Calculated properties

r²SCAN+rVV10//rev-vdW-DF2 run on the reaction Mo(CO)2* → Mo(CO)* + CO* on Mo(321) (remark: the same calculation in rev-vdW-DF2 missed its lab check; the saddle has no imaginary mode on a rigid slab) finished: reaction barrier measured from the adsorbed reactant = 0.67 eV